Simulation summary

the gas-phase dissociative ionization e⁻ + HfCl3(NiPr2) → HfCl3 + NiPr2⁺ (rearranged) + 2 e⁻ by PBE0-D3(BJ)//ωB97X-D3(BJ) (remark: not checked against measurements) → thermochemical threshold energy at 0 K 9.37 eV